Simulation summary

r2SCAN+SOC predicts that Au2Al (Pnma) (remark: doubtful: it includes the strain energy of another functional's geometry) has a heat of formation of -0.3 eV per atom. In experiments on Au2Al (γ), the formation enthalpy is -104.7 kJ/mol, or -0.3617 eV/atom.

DFT (PBEsol) gives Cd3Hg3S4Se2 (P1) (1/1 SL) a computed E_gap of 0.0 eV.

DFT (r2SCAN) predicts that Rh6IrPt (P4/nmm) (2/2 SL) has a heat of formation of 0.0 eV per atom.

DFT (r2SCAN) predicts that BaHgO2 (R-3m) (remark: doubtful: two programs disagree under PBEsol) has an average distance between Hg and its 2 nearest neighbours of 1.983 angstrom.